DFT results

perovskite SrTiO3, (110) film clamped to the lattice of SrVO3, space group Imm2, pseudocubic axes a ≤ b by PBEsol on r²SCAN+rVV10 geometries (remark: not checked against measurements) => mean Born effective charge of Sr along a 2.55 e, mean Born effective charge of Sr along b 2.55 e, mean Born effective charge of Sr along c 2.51 e, mean Born effective charge of Ti along a 7.20 e, mean Born effective charge of Ti along b 7.20 e, mean Born effective charge of Ti along c 7.38 e
perovskite SrHfO3, (110) film at -2% biaxial strain, space group Pnma, pseudocubic axes a ≤ b by PBEsol on r²SCAN+rVV10 geometries (remark: not checked against measurements) => mean Born effective charge of Sr along a 2.53 e, mean Born effective charge of Sr along b 2.53 e, mean Born effective charge of Sr along c 2.45 e, mean Born effective charge of Hf along a 5.68 e, mean Born effective charge of Hf along b 5.68 e, mean Born effective charge of Hf along c 5.79 e
RP-type layered perovskite Sr2TiO4, (001) film at +3% biaxial strain, space group Fmm2, the ideal Ruddlesden-Popper cell's axes a ≤ b by PBEsol on r²SCAN+rVV10 geometries (remark: not checked against measurements; functionals give different space groups) => mean Born effective charge of Sr along a 2.36 e, mean Born effective charge of Sr along b 2.36 e, mean Born effective charge of Sr along c 2.74 e, mean Born effective charge of Ti along a 6.30 e, mean Born effective charge of Ti along b 6.30 e, mean Born effective charge of Ti along c 5.30 e
perovskite SrTiO3 with 2 In for Ti and 1 O vacancy in 4 formula units, lowest arrangement found, stress-free, space group Cm, pseudocubic axes a ≤ b ≤ c by PBEsol on r²SCAN+rVV10 geometries (remark: not checked against measurements) => mean Born effective charge of Sr along a 2.55 e, mean Born effective charge of Sr along b 2.51 e, mean Born effective charge of Sr along c 2.48 e, mean Born effective charge of In along a 3.79 e, mean Born effective charge of In along b 3.32 e, mean Born effective charge of In along c 3.35 e
layered perovskite Sr3Ti2O7 (Ruddlesden-Popper type) with Zr occupying 2 of the Ti sites in every 2 formula units, lowest arrangement found, stress-free, space group P21/m, the ideal Ruddlesden-Popper cell's axes a ≤ b by PBEsol on r²SCAN+rVV10 geometries (remark: not checked against measurements; its symmetry isn't settled) => mean Born effective charge of Sr along a 2.43 e, mean Born effective charge of Sr along b 2.43 e, mean Born effective charge of Sr along c 2.64 e, mean Born effective charge of Zr along a 6.37 e, mean Born effective charge of Zr along b 6.37 e, mean Born effective charge of Zr along c 5.51 e
RP-type layered perovskite Sr3Hf2O7, (001) film at +2% biaxial strain, space group Cmc21, the ideal Ruddlesden-Popper cell's axes a ≤ b by PBEsol on r²SCAN+rVV10 geometries (remark: not checked against measurements) => mean Born effective charge of Sr along a 2.42 e, mean Born effective charge of Sr along b 2.42 e, mean Born effective charge of Sr along c 2.59 e, mean Born effective charge of Hf along a 5.59 e, mean Born effective charge of Hf along b 5.59 e, mean Born effective charge of Hf along c 5.30 e
Y-doped SrTiO3 perovskite with 1 Y on Ti sites and 1 interstitial hydrogen per 8 f.u., zero-stress geometry in P1, lowest-energy atomic arrangement found, axes chosen so that apc ≤ bpc ≤ cpc by PBEsol on r²SCAN+rVV10 geometries (remark: not checked against measurements) => mean Born effective charge of Sr along a 2.48 e, mean Born effective charge of Sr along b 2.53 e, mean Born effective charge of Sr along c 2.62 e, mean Born effective charge of Ti along a 6.39 e, mean Born effective charge of Ti along b 6.02 e, mean Born effective charge of Ti along c 5.61 e
perovskite SrTiO3 with 1 Ti substituting for Sr and 1 Sr vacancy per 8 formula units, zero-stress geometry in P1, lowest-energy atomic arrangement found, axes chosen so that apc ≤ bpc ≤ cpc by PBEsol on r²SCAN+rVV10 geometries (remark: not checked against measurements; functionals give different space groups) => mean Born effective charge of Sr along a 2.52 e, mean Born effective charge of Sr along b 2.54 e, mean Born effective charge of Sr along c 2.63 e, mean Born effective charge of Ti along a 6.18 e, mean Born effective charge of Ti along b 6.39 e, mean Born effective charge of Ti along c 5.20 e
SrTiO3 (perovskite), (110) epitaxial film at a biaxial misfit strain of 0%, R3c phase, pseudocubic axes chosen so that a ≤ b by PBEsol on r²SCAN+rVV10 geometries (remark: not checked against measurements; its symmetry isn't settled) => mean Born effective charge of Sr along a 2.55 e, mean Born effective charge of Sr along b 2.55 e, mean Born effective charge of Sr along c 2.55 e, mean Born effective charge of Ti along a 7.16 e, mean Born effective charge of Ti along b 7.15 e, mean Born effective charge of Ti along c 7.18 e
perovskite SrTiO3 with 1 Ba for Sr in 8 formula units, stress-free, space group R3m, pseudocubic axes a ≤ b ≤ c by PBEsol on r²SCAN+rVV10 geometries (remark: not checked against measurements) => mean Born effective charge of Sr along a 2.56 e, mean Born effective charge of Sr along b 2.56 e, mean Born effective charge of Sr along c 2.56 e, mean Born effective charge of Ba along a 2.75 e, mean Born effective charge of Ba along b 2.75 e, mean Born effective charge of Ba along c 2.75 e
perovskite SrTiO3 with 2 N substituting for O and 1 O vacancy per 8 formula units, cell relaxed to zero stress, most favorable configuration found, in space group Pm, pseudocubic coordinate system with a ≤ b ≤ c by PBEsol on r²SCAN+rVV10 geometries (remark: not checked against measurements) => mean Born effective charge of Sr along a 2.51 e, mean Born effective charge of Sr along b 2.60 e, mean Born effective charge of Sr along c 2.48 e, mean Born effective charge of Ti along a 6.73 e, mean Born effective charge of Ti along b 6.35 e, mean Born effective charge of Ti along c 6.77 e
Ca-doped SrTiO3 perovskite (4 Ca replacing Sr per 8 f.u.), one quasi-random cell, (001) film at -2% biaxial strain, space group P42mc, pseudocubic axes a ≤ b by PBEsol on r²SCAN+rVV10 geometries (remark: not checked against measurements; for one orientation of the dopants) => mean Born effective charge of Sr along a 2.45 e, mean Born effective charge of Sr along b 2.45 e, mean Born effective charge of Sr along c 2.77 e, mean Born effective charge of Ca along a 2.59 e, mean Born effective charge of Ca along b 2.59 e, mean Born effective charge of Ca along c 2.51 e
layered perovskite Sr2TiO4 (Ruddlesden-Popper type) with Hf occupying 2 of the Ti sites in every 4 formula units, lowest arrangement found, stress-free, space group P21/c, the ideal Ruddlesden-Popper cell's axes a ≤ b by PBEsol on r²SCAN+rVV10 geometries (remark: not checked against measurements) => mean Born effective charge of Sr along a 2.36 e, mean Born effective charge of Sr along b 2.36 e, mean Born effective charge of Sr along c 2.72 e, mean Born effective charge of Hf along a 6.29 e, mean Born effective charge of Hf along b 6.29 e, mean Born effective charge of Hf along c 4.88 e
perovskite SrTiO3 with 1 Y for Ti and 1 F for O in 4 formula units, lowest arrangement found, stress-free, space group P1, pseudocubic axes a ≤ b ≤ c by PBEsol on r²SCAN+rVV10 geometries (remark: not checked against measurements) => mean Born effective charge of Sr along a 2.46 e, mean Born effective charge of Sr along b 2.57 e, mean Born effective charge of Sr along c 2.55 e, mean Born effective charge of Ti along a 6.36 e, mean Born effective charge of Ti along b 5.39 e, mean Born effective charge of Ti along c 5.50 e
perovskite SrTiO3/SrZrO3 (111) superlattice, alternating slabs of 1 and 1 cation planes, no applied stress, P21/c, pseudocubic basis (a ≤ b ≤ c) by PBEsol on r²SCAN+rVV10 geometries (remark: not checked against measurements) => mean Born effective charge of Sr along a 2.49 e, mean Born effective charge of Sr along b 2.54 e, mean Born effective charge of Sr along c 2.54 e, mean Born effective charge of Zr along a 6.49 e, mean Born effective charge of Zr along b 6.48 e, mean Born effective charge of Zr along c 6.48 e
perovskite SrTiO3 with 6 La for Sr and 6 Al for Ti in 8 formula units, one quasi-random cell, stress-free, space group Ama2, pseudocubic axes a ≤ b ≤ c by PBEsol on r²SCAN+rVV10 geometries (remark: not checked against measurements) => mean Born effective charge of Sr along a 2.56 e, mean Born effective charge of Sr along b 2.83 e, mean Born effective charge of Sr along c 2.83 e, mean Born effective charge of La along a 4.36 e, mean Born effective charge of La along b 4.34 e, mean Born effective charge of La along c 4.34 e
Ruddlesden-Popper Sr3Ti2O7 with 1 Ca for Sr in 2 formula units, stress-free, space group P1, the ideal Ruddlesden-Popper cell's axes a ≤ b by PBEsol on r²SCAN+rVV10 geometries (remark: not checked against measurements) => mean Born effective charge of Sr along a 2.44 e, mean Born effective charge of Sr along b 2.44 e, mean Born effective charge of Sr along c 2.65 e, mean Born effective charge of Ca along a 2.34 e, mean Born effective charge of Ca along b 2.39 e, mean Born effective charge of Ca along c 2.87 e